Calculated properties

We ran PBEsol+DMFT on TiCu2 (P6_3/mmc, No. 194) and found that its largest lasting moment of a d shell in the paramagnet is 0.749 μB, its largest instantaneous moment of a d shell is 1.797 μB and its mass enhancement of the quasiparticles is 1.518. We ran PBEsol+DMFT on manganese-site lead (Pb_Mn) in AgCu2MnSe4 (I-42m, No. 121) (1 in 4) and found that its largest lasting moment of a d shell in the paramagnet is 3.859 μB and its largest instantaneous moment of a d shell is 4.012 μB. We ran PBEsol+DMFT on Ta4TiC5(0 1 0) (Immm, No. 71) (4.4 Å film) and found that its largest lasting moment of a d shell in the paramagnet is 0.079 μB, its largest instantaneous moment of a d shell is 1.518 μB and its mass enhancement of the quasiparticles is 1.029. When TiVO4 (Pca2_1, No. 29) is calculated with PBEsol+DMFT, the largest lasting moment of a d shell in the paramagnet is 0.942 μB and the largest instantaneous moment of a d shell is 1.544 μB. We ran PBEsol+DMFT on NbRuCu(1 1 0) (I4mm, No. 107) (9.1 Å film) and found that its largest lasting moment of a d shell in the paramagnet is 0.189 μB, its largest instantaneous moment of a d shell is 1.767 μB and its mass enhancement of the quasiparticles is 1.134. When a neutral In vacancy in TaFe4In (F-43m) (24-atom cell) is calculated with PBEsol+DMFT, the largest lasting moment of a d shell in the paramagnet is 1.325 μB and the largest instantaneous moment of a d shell is 2.155 μB. We ran PBEsol+DMFT on VZn3Ga3 (R-3m, No. 166) and found that its largest lasting moment of a d shell in the paramagnet is 0.174 μB, its largest instantaneous moment of a d shell is 1.962 μB and its mass enhancement of the quasiparticles is 1.149. When copper-site nickel (Ni_Cu) in orthorhombic copper germanate (1 in 6) is calculated with PBEsol+DMFT (remark: not the ground state), the largest lasting moment of a d shell in the paramagnet is 1.868 μB and the largest instantaneous moment of a d shell is 1.903 μB. We ran PBEsol+DMFT on Cr2Hf2C3(0 0 1) (C2/m, No. 12) (14.5 Å film) and found that its largest lasting moment of a d shell in the paramagnet is 1.213 μB and its largest instantaneous moment of a d shell is 2.213 μB. We ran PBEsol+DMFT on SrNiO3 (strontium nickelate) (P6_3mc, No. 186) and found that its largest lasting moment of a d shell in the paramagnet is 0.004 μB and its largest instantaneous moment of a d shell is 1.175 μB. We ran PBEsol+DMFT on Fe4RhPd4(1 1 0) (I4/mmm, No. 139) (11.2 Å film) and found that its largest lasting moment of a d shell in the paramagnet is 2.978 μB and its largest instantaneous moment of a d shell is 3.065 μB. We ran PBEsol+DMFT on a neutral vacancy on the fluorine sublattice (V_F) (next to 1 In) in Ag2InNiF8 (P2/m, No. 10) (24-atom cell) and found that its largest lasting moment of a d shell in the paramagnet is 1.924 μB and its largest instantaneous moment of a d shell is 1.944 μB. When titanium-site lithium (Li_Ti) in 1T-titanium(IV) sulfide (1 in 9) is calculated with PBEsol+DMFT, the largest lasting moment of a d shell in the paramagnet is 0.010 μB and the largest instantaneous moment of a d shell is 1.417 μB. We ran PBEsol+DMFT on Co2FeAl (Fm-3m) and found that its largest lasting moment of a d shell in the paramagnet is 2.545 μB and its largest instantaneous moment of a d shell is 2.762 μB. When the (001) surface of Ni3In4 (C2/m) (4.9 Å film) is calculated with PBEsol+DMFT, the largest lasting moment of a d shell in the paramagnet is 0.097 μB, the largest instantaneous moment of a d shell is 0.977 μB and the mass enhancement of the quasiparticles is 1.300. When manganese-site gallium (Ga_Mn) (11-fold site) in Mn2Ge (P6_3/mmc, No. 194) (1 in 24) is calculated with PBEsol+DMFT, the largest lasting moment of a d shell in the paramagnet is 3.247 μB and the largest instantaneous moment of a d shell is 3.467 μB. We ran PBEsol+DMFT on the (100) surface of LaRuGe3 (I4mm) (4.4 Å film) and found that its largest lasting moment of a d shell in the paramagnet is 0.166 μB, its largest instantaneous moment of a d shell is 1.527 μB and its mass enhancement of the quasiparticles is 1.142. When Nb2WTiO8 (Cmmm) is calculated with PBEsol+DMFT, the largest lasting moment of a d shell in the paramagnet is 0.145 μB, the largest instantaneous moment of a d shell is 1.418 μB and the mass enhancement of the quasiparticles is 1.081. We ran PBEsol+DMFT on Fe5Ga (C2/m, No. 12) and found that its largest lasting moment of a d shell in the paramagnet is 1.972 μB and its largest instantaneous moment of a d shell is 2.429 μB. When manganese-site iron (Fe_Mn) in BaMnRhP2 (I-4m2, No. 119) (1 in 5) is calculated with PBEsol+DMFT, the largest lasting moment of a d shell in the paramagnet is 0.571 μB and the largest instantaneous moment of a d shell is 2.073 μB. When zirconium-site titanium (Ti_Zr) in MnFeZrSi2 (I-4m2, No. 119) (1 in 5) is calculated with PBEsol+DMFT, the largest lasting moment of a d shell in the paramagnet is 2.625 μB and the largest instantaneous moment of a d shell is 2.989 μB. When H4CrO2Cl2 (C2/m, No. 12) is calculated with PBEsol+DMFT (remark: not the ground state), the largest lasting moment of a d shell in the paramagnet is 3.924 μB and the largest instantaneous moment of a d shell is 3.973 μB. We ran PBEsol+DMFT on a neutral Cu interstitial in TiSn3S4Se4 (C2) (24-atom cell) and found that its largest lasting moment of a d shell in the paramagnet is 0.215 μB and its largest instantaneous moment of a d shell is 1.456 μB. When the (010) surface of TiIr2 (Cmmm) (11.8 Å film) is calculated with PBEsol+DMFT, the largest lasting moment of a d shell in the paramagnet is 0.110 μB, the largest instantaneous moment of a d shell is 1.564 μB and the mass enhancement of the quasiparticles is 1.039.